{"formula": "B2 PdAl", "sg": "Pm-3m", "case": "Hg substituting for Al, 1 in 16", "xc": "AM05", "D(E) averaged from about 0.4 eV below to about 0.4 eV above EF [states/eV per atom]": 0.329}
{"formula": "trigonal Co₂Al₂Ge (cobalt aluminum germanide)", "sg": "P-3m1, trigonal", "case": "neutral missing Ge atom (v_Ge), 30-atom cell", "xc": "DFT-LDA", "D(E) averaged from about 0.4 eV below to about 0.4 eV above EF [states/eV per atom]": 0.711, "DOS spin polarization near EF [%]": -14.24, "net μ_spin per cell [μB]": 2.917, "largest on-site spin moment [μB]": 0.448}
{"formula": "hexagonal CaCo₆As₄ (calcium cobalt arsenide)", "sg": "P-6m2, hexagonal", "case": "Ir dopant on a Co site (Ir_Co) (11-fold site), 1 in 18", "xc": "DFT (PBEsol)", "D(E) averaged from about 0.4 eV below to about 0.4 eV above EF [states/eV per atom]": 0.684}
{"formula": "CoAg", "sg": "P-3m1", "xc": "N12", "D(E) averaged from about 0.4 eV below to about 0.4 eV above EF [states/eV per atom]": 0.781, "DOS spin polarization near EF [%]": -61.10, "largest on-site spin moment [μB]": 1.661}